Relaxed structures from a DFT study of these cases:
- solid Lu(C13H28N3)3 (C13H28N3 has SMILES CC(C)N=C([N-]C(C)C)N(C(C)C)C(C)C); molecular crystal, hypothetical packing copied from the Ce analogue
- gaseous Lu(C13H28N3)3 (C13H28N3 has SMILES CC(C)N=C([N-]C(C)C)N(C(C)C)C(C)C); hypothetical packing copied from the Ce analogue

They can include metastable forms, forms that only their symmetry keeps from distorting, and reference structures, such as a clean host or a free molecule. Many lattices were held, and may come from another functional.

The crystal (Lu(C13H28N3)3), relaxed in rev-vdW-DF2 with the lattice free:
{"group": "P2_1/c", "cell": {"a": 13.047, "b": 19.649, "c": 18.537, "beta": 109.86}, "sites": [["C", "4e", 0.0154, 0.2153, 0.5137], ["C", "4e", 0.029, 0.737, 0.0704], ["C", "4e", 0.034, 0.0153, 0.8308], ["C", "4e", 0.0514, 0.0447, 0.6125], ["C", "4e", 0.0532, 0.1265, 0.0537], ["C", "4e", 0.0758, 0.7176, 0.9511], ["C", "4e", 0.115, 0.2033, 0.7656], ["C", "4e", 0.1226, 0.6351, 0.2957], ["C", "4e", 0.1333, 0.1775, 0.0397], ["C", "4e", 0.1346, 0.5086, 0.1569], ["C", "4e", 0.1573, 0.665, 0.7309], ["C", "4e", 0.158, 0.0105, 0.8724], ["C", "4e", 0.1593, 0.558, 0.1011], ["C", "4e", 0.1688, 0.2473, 0.2252], ["C", "4e", 0.184, 0.5242, 0.4506], ["C", "4e", 0.1968, 0.0965, 0.4634], ["C", "4e", 0.1995, 0.2113, 0.6098], ["C", "4e", 0.2261, 0.5919, 0.3111], ["C", "4e", 0.2377, 0.6064, 0.7377], ["C", "4e", 0.2416, 0.1975, 0.2839], ["C", "4e", 0.2475, 0.1625, 0.5039], ["C", "4e", 0.2502, 0.1543, 0.081], ["C", "4e", 0.252, 0.566, 0.8909], ["C", "4e", 0.2529, 0.5927, 0.6609], ["C", "4e", 0.2581, 0.0277, 0.7824], ["C", "4e", 0.3213, 0.6239, 0.3759], ["C", "4e", 0.3415, 0.6814, 0.9165], ["C", "4e", 0.3424, 0.6107, 0.8811], ["C", "4e", 0.3636, 0.1701, 0.5023], ["C", "4e", 0.3905, 0.1445, 0.9365], ["C", "4e", 0.3916, 0.0755, 0.8985], ["C", "4e", 0.4162, 0.7456, 0.159], ["C", "4e", 0.4303, 0.729, 0.74], ["C", "4e", 0.4442, 0.613, 0.7905], ["C", "4e", 0.4492, 0.5295, 0.0845], ["C", "4e", 0.4807, 0.0039, 0.3361], ["C", "4e", 0.4852, 0.0548, 0.2746], ["C", "4e", 0.4911, 0.5545, 0.5914], ["C", "4e", 0.4974, 0.2217, 0.2003], ["H", "4e", 0.0037, 0.5441, 0.6336], ["H", "4e", 0.005, 0.035, 0.1806], ["H", "4e", 0.0163, 0.0423, 0.7758], ["H", "4e", 0.0234, 0.5208, 0.9265], ["H", "4e", 0.0287, 0.0783, 0.6522], ["H", "4e", 0.032, 0.6403, 0.4777], ["H", "4e", 0.0325, 0.2329, 0.4013], ["H", "4e", 0.0405, 0.1617, 0.5151], ["H", "4e", 0.0446, 0.7026, 0.8904], ["H", "4e", 0.0534, 0.6154, 0.2476], ["H", "4e", 0.0595, 0.1681, 0.7242], ["H", "4e", 0.0599, 0.7105, 0.5769], ["H", "4e", 0.0642, 0.1239, 0.1153], ["H", "4e", 0.0669, 0.0751, 0.0347], ["H", "4e", 0.0675, 0.2312, 0.7951], ["H", "4e", 0.0777, 0.6526, 0.6879], ["H", "4e", 0.0847, 0.5845, 0.0657], ["H", "4e", 0.0877, 0.0765, 0.5785], ["H", "4e", 0.0971, 0.5374, 0.1926], ["H", "4e", 0.0973, 0.6389, 0.3465], ["H", "4e", 0.098, 0.7038, 0.1015], ["H", "4e", 0.1036, 0.2182, 0.1821], ["H", "4e", 0.1114, 0.7311, 0.4548], ["H", "4e", 0.1118, 0.0902, 0.461], ["H", "4e", 0.121, 0.1764, 0.9772], ["H", "4e", 0.1395, 0.6873, 0.281], ["H", "4e", 0.1397, 0.0019, 0.9837], ["H", "4e", 0.1419, 0.6822, 0.9819], ["H", "4e", 0.1438, 0.6745, 0.7855], ["H", "4e", 0.158, 0.5777, 0.4453], ["H", "4e", 0.1701, 0.5873, 0.8623], ["H", "4e", 0.1732, 0.5797, 0.618], ["H", "4e", 0.1776, 0.1723, 0.8079], ["H", "4e", 0.1869, 0.7125, 0.7134], ["H", "4e", 0.1876, 0.0634, 0.8832], ["H", "4e", 0.1918, 0.53, 0.0621], ["H", "4e", 0.1939, 0.1705, 0.314], ["H", "4e", 0.1976, 0.0952, 0.4041], ["H", "4e", 0.1984, 0.2061, 0.4727], ["H", "4e", 0.1991, 0.5598, 0.7507], ["H", "4e", 0.2202, 0.5965, 0.1317], ["H", "4e", 0.244, 0.0525, 0.4943], ["H", "4e", 0.249, 0.5944, 0.259], ["H", "4e", 0.2537, 0.5139, 0.8694], ["H", "4e", 0.2628, 0.1041, 0.0588], ["H", "4e", 0.2636, 0.5624, 0.9524], ["H", "4e", 0.2639, 0.7082, 0.8889], ["H", "4e", 0.2675, 0.1494, 0.1431], ["H", "4e", 0.2714, 0.5223, 0.4843], ["H", "4e", 0.2787, 0.1593, 0.257], ["H", "4e", 0.2852, 0.6373, 0.6398], ["H", "4e", 0.3042, 0.6278, 0.43], ["H", "4e", 0.307, 0.16, 0.9312], ["H", "4e", 0.3079, 0.2253, 0.327], ["H", "4e", 0.3085, 0.5497, 0.6647], ["H", "4e", 0.3096, 0.1899, 0.0718], ["H", "4e", 0.3372, 0.6756, 0.3595], ["H", "4e", 0.3495, 0.7273, 0.747], ["H", "4e", 0.3537, 0.6768, 0.9783], ["H", "4e", 0.3584, 0.0367, 0.9276], ["H", "4e", 0.3646, 0.5365, 0.0828], ["H", "4e", 0.3657, 0.165, 0.4435], ["H", "4e", 0.3668, 0.7193, 0.6143], ["H", "4e", 0.3766, 0.6952, 0.1488], ["H", "4e", 0.3949, 0.0011, 0.3338], ["H", "4e", 0.3961, 0.5936, 0.3866], ["H", "4e", 0.3978, 0.2202, 0.5246], ["H", "4e", 0.4077, 0.7132, 0.9107], ["H", "4e", 0.4157, 0.2201, 0.2054], ["H", "4e", 0.4161, 0.1305, 0.5386], ["H", "4e", 0.4207, 0.5869, 0.9144], ["H", "4e", 0.425, 0.1841, 0.9093], ["H", "4e", 0.4303, 0.0395, 0.2173], ["H", "4e", 0.431, 0.5573, 0.2271], ["H", "4e", 0.4398, 0.1429, 0.9981], ["H", "4e", 0.4411, 0.5532, 0.5301], ["H", "4e", 0.4484, 0.0069, 0.5391], ["H", "4e", 0.455, 0.591, 0.6211], ["H", "4e", 0.4612, 0.106, 0.2872], ["H", "4e", 0.4688, 0.6699, 0.2923], ["H", "4e", 0.4793, 0.5789, 0.0716], ["H", "4e", 0.4879, 0.2391, 0.1419], ["H", "4e", 0.4893, 0.5036, 0.616], ["H", "4e", 0.4964, 0.7404, 0.1518], ["Lu", "4e", 0.3425, 0.1178, 0.7037], ["N", "4e", 0.1142, 0.2475, 0.0603], ["N", "4e", 0.2146, 0.5184, 0.3229], ["N", "4e", 0.2316, 0.2153, 0.6865], ["N", "4e", 0.234, 0.0247, 0.7057], ["N", "4e", 0.2504, 0.1629, 0.5833], ["N", "4e", 0.3263, 0.0784, 0.8171], ["N", "4e", 0.3416, 0.6154, 0.8011], ["N", "4e", 0.4794, 0.6613, 0.7531], ["N", "4e", 0.4831, 0.063, 0.6794]]}

A free molecule (39 C, 84 H, 1 Lu and 9 N atoms), relaxed in rev-vdW-DF2:
133
pbc="F F F"
H -2.841 -3.48 -0.532
H -3.673 -4.432 -1.787
H -2.869 -2.903 -2.214
H -1.541 -4.219 -4.034
H -2.398 -5.699 -3.527
H -0.621 -5.669 -3.56
H 1.452 -5.098 -3.334
H 2.86 -4.946 -2.251
H 2.003 -3.488 -2.81
H 0.152 -6.129 0.107
H 1.765 -6.467 -0.559
H 0.333 -6.683 -1.581
H 3.022 4.6 -2.788
H 3.753 3.896 -4.249
H 4.747 4.153 -2.806
H 5.394 1.592 -2.977
H 4.327 1.442 -4.394
H 4.077 0.387 -2.979
H 3.978 4.96 -0.653
H 4.243 4.568 1.063
H 2.626 4.356 0.343
H 5.848 1.61 -0.649
H 6.114 2.995 0.436
H 5.909 3.267 -1.303
H -1.617 3.734 2.133
H -3.05 4.779 2.314
H -2.997 3.553 1.026
H -5.248 2.613 1.936
H -5.217 3.881 3.19
H -5.376 2.174 3.658
H -5.127 0.02 3.786
H -4.175 -1.334 4.449
H -4.108 -0.964 2.707
H -2.176 1.665 5.581
H -3.044 0.203 6.098
H -3.959 1.608 5.522
H 0.884 0.217 -3.289
H 0.931 -0.818 -4.753
H 1.741 -1.343 -3.252
H -2.589 -1.32 -3.563
H -1.561 -0.856 -4.944
H -1.704 0.224 -3.532
H 1.822 -3.669 1.641
H 0.8 -4.156 3.02
H 1.163 -2.432 2.741
H -1.355 -1.872 2.692
H -1.645 -3.595 3.085
H -2.444 -2.848 1.674
H 0.178 3.979 0.265
H -1.285 3.226 -0.415
H -0.734 4.819 -1.022
H 0.267 2.5 -3.813
H -0.591 4.013 -3.409
H -1.255 2.442 -2.892
H 3.853 0.51 2.133
H 4.769 -0.967 1.721
H 3.033 -1.071 2.116
H 2.507 -2.218 -0.153
H 4.281 -2.229 -0.407
H 3.199 -1.526 -1.641
H 1.631 2.774 3.823
H 0.627 3.241 2.422
H 1.835 1.943 2.246
H -0.018 -0.547 4.447
H 1.169 0.632 5.067
H 1.502 -0.262 3.562
H -4.909 -0.763 -0.678
H -3.177 -0.948 -1.095
H -3.742 -1.34 0.546
H -3.693 2.79 -0.792
H -4.918 1.641 -1.391
H -3.218 1.484 -1.905
H -1.581 -5.501 -1.242
H 1.471 -4.064 -0.444
H 2.393 2.205 -3.142
H 3.822 2.207 0.69
H -3.074 3.106 4.051
H -2.068 -0.206 3.915
H -0.398 -2.563 -3.514
H -0.534 -4.228 0.909
H 1.355 3.711 -1.879
H 4.247 0.286 -0.36
H -0.71 1.837 3.959
H -4.269 1.054 0.957
N -0.314 -3.861 -1.466
N 3.183 2.256 -1.254
N -2.819 1.41 2.868
N -0.551 -1.452 -1.737
N -0.138 -2.243 0.337
N 0.811 1.781 -1.228
N 2.175 0.435 -0.018
N -0.587 0.807 2.131
N -2.209 0.919 0.561
C -2.797 -3.799 -1.583
C -1.513 -5.069 -3.334
C 1.867 -4.529 -2.488
C 0.776 -6.049 -0.797
C 3.746 3.856 -3.149
C 4.357 1.404 -3.293
C 3.705 4.26 0.151
C 5.565 2.655 -0.456
C -2.714 3.76 2.066
C -4.889 2.857 2.948
C -4.169 -0.516 3.709
C -3.041 1.022 5.362
C 0.858 -0.823 -3.653
C -1.645 -0.831 -3.846
C 0.943 -3.389 2.241
C -1.514 -2.874 2.261
C -0.4 3.832 -0.661
C -0.323 3.012 -3.036
C 3.797 -0.458 1.611
C 3.357 -1.648 -0.559
C 1.1 2.39 2.936
C 0.71 0.225 4.152
C -3.879 -0.65 -0.3
C -3.873 1.737 -1.055
C -1.526 -4.591 -1.874
C 0.95 -4.598 -1.255
C 3.377 2.436 -2.704
C 4.06 2.804 -0.204
C -3.357 2.77 3.032
C -2.974 0.42 3.955
C -0.436 -1.507 -3.191
C -0.316 -3.249 1.378
C 0.444 3.11 -1.714
C 3.439 -0.282 0.132
C 0.052 1.338 3.329
C -3.595 0.795 0.121
C -0.354 -2.529 -0.963
C 2.066 1.498 -0.837
C -1.88 1.07 1.852
Lu -0.104 0.047 0.008
